Calculated properties

Within PET-OMat-S (machine-learned potential), TaNO (space group I41md) is found to have a ΔE (vs. P21/c phase) of 60.26 meV/atom.
Within rigid-ion Morse (force field), anatase-type ZrO2 is found to have a ΔE (vs. P21/c phase) of 43.11 meV/atom.
Sr2GeO4 (space group P21/m) was studied in PBEsol, where its ΔE (vs. P21/c phase) equals 64.74 meV/atom.